DFT results

[DFT (PBEsol)] SrSnS2F (P4/nmm), neutral S-on-Sn antisite, 40-atom cell: D(E) averaged from about 0.4 eV below to about 0.4 eV above EF = 0.239 states/eV per atom
[DFT (r2SCAN)] YNbN2 (Pnma), (100) surface, 11.2 Å film: work function φ = 3.84 eV
[Hartree-Fock] ScAl5N6 (P3m1), neutral N interstitial, 48-atom cell: total spin magnetic moment of the cell = 1 μ_B, highest spin moment of any atom = 0.374 μ_B
[SevenNet-0 (machine-learned potential)] Ba2AuZn3 (Fmmm), neutral Ba vacancy (next to 2 Au and 10 Zn), 36-atom cell, from the pure elements: formation energy = 2.04 eV
[hybrid DFT (HSE06)] BaZrP2 (R-3m) (remark: doubtful: the average over energy may be far from the value at the Fermi level itself, and can even change the other way): D(E) averaged from about 0.4 eV below to about 0.4 eV above EF = 0.107 states/eV per atom
[PET-OMat-S (machine-learned potential)] Au5Ga2Ge2 (C2/m), cadmium dopant on a gallium site, site fraction 1/6 (remark: doubtful: it relaxed to a cell whose proportions differ from the given one's by over 8%): energy of substitution = 0.14 eV
[DFT (r2SCAN)] (11-20) Sc5C surface (R-3m), film 6.5 angstroms in thickness: E_surf = 1.53 J/m2
[DFT (PBEsol)] Hf3ZrS2Se6, neutral hafnium monovacancy (site 1 of 3) in a sheet, supercell of 36 atoms (remark: doubtful: the cell, or its vacuum, may be too small for this result): work function φ = 5.97 eV
[PET-OMAD-S (machine-learned potential)] Hf2TiNi (P4/mmm), Nb substituting for Hf, 1 in 16 (remark: doubtful: the cells may differ in a second way, such as a distortion that only some of them made, so their differences needn't come from the stated change): energy of substitution = 0.13 eV
[Stillinger-Weber (force field)] Zn6S2TeSe3 (P1): bulk modulus K = 78 GPa
[optPBE-vdW] (001) Nb2B3 surface (Cmcm), film 7.8 angstroms in thickness: work function φ = 4.35 eV
[LAK] Y2IrRh3Ge4 (P-4m2), neutral Ir interstitial, 30-atom cell, from the pure elements (remark: doubtful: it includes the strain energy of another functional's geometry): formation energy = 2.72 eV
[DFT (PBEsol)] SrSiO3 (Pm-3m), Ni substituting for Si, 1 in 8 (remark: doubtful: the moment doesn't fit the electron count, so bands are partly filled on this k-mesh): total spin magnetic moment of the cell = 3.335 μ_B, highest spin moment of any atom = 1.844 μ_B
[r²SCAN+D3(BJ)] In3Ga5Se4S4 (Pm), ultrathin sheet, 1 ML: theoretical Eg^dir = 2.274 eV
[DFT (PBEsol)] (110) La5As4Bi surface (I4/mmm), film 9.3 angstroms in thickness: theoretical bandgap = 0.00 eV
[hybrid DFT (HSE06)] (001) CsAuTe surface (Pmma), film 7.3 angstroms in thickness: E_surf = 0.07 J/m2
[DFT (r2SCAN)] TaNb6Co6 (R-3m) (remark: without LO-TO splitting): highest-frequency Γ mode without LO–TO splitting = 306 cm⁻¹
[HISS] Sc4AuSe3 (P2/c): theoretical bandgap = 0.00 eV
[r²SCAN+SOC] Pd2CuIn (P4/mmm), neutral B interstitial, 32-atom cell: D(E) averaged from about 0.4 eV below to about 0.4 eV above EF = 0.290 states/eV per atom
[DFT (r2SCAN)] (110) Hf3ZrFe4 surface (P4/mmm), film 11.0 angstroms in thickness: average nearest-neighbor distance = 2.642 angstrom, separation of the film's two opposite outermost atomic planes = 9.102 angstrom, shortest interatomic distance d_min = 2.536 angstrom
[DFT-LDA] Sc2GaSn3 (I41/amd), (001) surface, 15.1 Å film: D(E) averaged from about 0.2 eV below to about 0.2 eV above EF = 0.554 states/eV per atom
[M11] BiInSb2Te6 (P1): theoretical max. energy gap near EF = 3.749 eV, theoretical HOMO-LUMO gap = 3.749 eV
[DFT (r2SCAN)] RhAg7 (Fm-3m), zinc dopant on a silver site (next to 12 Ag), 14.3% Zn doping: D(E) averaged from about 0.4 eV below to about 0.4 eV above EF = 0.374 states/eV per atom
[DFT (r2SCAN)] Mg3Pb5S8 (Amm2), bismuth dopant on a magnesium site (site 1 of 2), site fraction 1/6: theoretical max. energy gap near EF = 1.166 eV, theoretical HOMO-LUMO gap = 0.000 eV
[rSCAN] purple plague (AuAl2) (Fm-3m), lead dopant on an aluminum site, site fraction 1/16 (remark: doubtful: it includes the strain energy of another functional's geometry): energy of substitution = 1.65 eV
[WC] (001) WRu2 surface (I41/amd), film 5.9 angstroms in thickness: work function φ = 4.65 eV
[WC] (11-20) Ca3N2 surface (P-3m1), film 9.6 angstroms in thickness: ionization potential (IP) = 2.08 eV
[hybrid DFT (HSE06)] FeRh2Co (I-4m2), (100) surface, 5.5 Å film (remark: doubtful: it includes the strain energy of another functional's geometry): E_surf = 2.02 J/m2
[r²SCAN+D3(BJ)] (100) Rh3In surface (Pmmn), film 9.0 angstroms in thickness: E_surf = 1.98 J/m2
[r²SCAN+D3(BJ)-ATM+SOC] LaRh2GaGe (I4mm), aluminum dopant on a gallium site, site fraction 1/5: D(E) averaged from about 0.4 eV below to about 0.4 eV above EF = 0.471 states/eV per atom
[PBEsol+D3(BJ)] Ga2S2Te (I41md), iodine dopant on a tellurium site, site fraction 1/6: theoretical max. energy gap near EF = 1.599 eV, theoretical HOMO-LUMO gap = 0.000 eV
[DFT (r2SCAN)] GaAl6BN8 (F-43m), neutral boron-on-nitrogen antisite defect (next to 1 B), supercell of 32 atoms: total spin magnetic moment of the cell = 1.999 μ_B, highest spin moment of any atom = 0.617 μ_B